DFT results

At the DFT-r2SCAN level, hexagonal Y2CuAuO4 (space group P-6m2) shows a strongest Raman line of 653 cm-1, a strongest Raman line percent of area of 24, a strongest Raman line efficiency of 60 ×10⁻⁹ per cm per sr, a total Raman efficiency of 250 ×10⁻⁹ per cm per sr and a mean electronic permittivity of 4.89.
According to DFT-r2SCAN, rhombohedral Sr6CaHf(BO3)6 (space group R-3) has a strongest Raman line of 294 cm-1, a strongest Raman line percent of area of 15, a strongest Raman line efficiency of 18 ×10⁻⁹ per cm per sr, a total Raman efficiency of 120 ×10⁻⁹ per cm per sr and a mean electronic permittivity of 3.04.
At the DFT-r2SCAN level, tetragonal Mg14CdZnO16 (space group P4/mmm) shows a strongest Raman line of 646 cm-1, a strongest Raman line percent of area of 28, a strongest Raman line efficiency of 4.2 ×10⁻⁹ per cm per sr, a total Raman efficiency of 15 ×10⁻⁹ per cm per sr and a mean electronic permittivity of 3.23.
According to DFT-r2SCAN, Li2UO4 (space group Pnma) has a strongest Raman line of 701 cm-1, a strongest Raman line percent of area of 52, a strongest Raman line efficiency of 670 ×10⁻⁹ per cm per sr, a total Raman efficiency of 1300 ×10⁻⁹ per cm per sr and a mean electronic permittivity of 4.25.
According to DFT-r2SCAN, C15 SrIr2 has a strongest Raman line of 166 cm-1.
At the DFT-r2SCAN level, AgGeBO4 (space group I-4) shows a strongest Raman line of 440 cm-1, a strongest Raman line percent of area of 47, a strongest Raman line efficiency of 220 ×10⁻⁹ per cm per sr, a total Raman efficiency of 470 ×10⁻⁹ per cm per sr and a mean electronic permittivity of 3.33.
At the DFT-r2SCAN level, lithium gallosilicate bromide sodalite (Li4Ga3Si3O12Br) shows a strongest Raman line of 544 cm-1, a strongest Raman line percent of area of 70, a strongest Raman line efficiency of 69 ×10⁻⁹ per cm per sr, a total Raman efficiency of 100 ×10⁻⁹ per cm per sr and a mean electronic permittivity of 2.57.
According to r2SCAN+rVV10 and r2SCAN, rhombohedral CaMgP2Se6 (space group R3) has a strongest Raman line of 216 cm-1, a strongest Raman line percent of area of 42, a strongest Raman line efficiency of 2900 ×10⁻⁹ per cm per sr, a total Raman efficiency of 6900 ×10⁻⁹ per cm per sr and a mean electronic permittivity of 5.72.
According to r2SCAN+rVV10 and r2SCAN, trigonal Mo2Te3Se (space group P3m1) has a strongest Raman line of 176 cm-1, a strongest Raman line percent of area of 53, a strongest Raman line efficiency of 6200 ×10⁻⁹ per cm per sr, a total Raman efficiency of 12000 ×10⁻⁹ per cm per sr and a mean electronic permittivity of 15.11.
According to DFT-r2SCAN, SiP2O7 (space group P63/m) has a strongest Raman line of 330 cm-1, a strongest Raman line percent of area of 37, a strongest Raman line efficiency of 39 ×10⁻⁹ per cm per sr, a total Raman efficiency of 110 ×10⁻⁹ per cm per sr and a mean electronic permittivity of 2.51.
According to DFT-r2SCAN, tetragonal AlPS4 (aluminum thiophosphate) (space group I-4) has a strongest Raman line of 284 cm-1, a strongest Raman line percent of area of 31, a strongest Raman line efficiency of 590 ×10⁻⁹ per cm per sr, a total Raman efficiency of 1900 ×10⁻⁹ per cm per sr and a mean electronic permittivity of 4.74.
According to DFT-r2SCAN, triclinic CeHf7O16 (space group P1) has a strongest Raman line of 657 cm-1, a strongest Raman line percent of area of 10, a strongest Raman line efficiency of 110 ×10⁻⁹ per cm per sr, a total Raman efficiency of 1100 ×10⁻⁹ per cm per sr and a mean electronic permittivity of 5.03.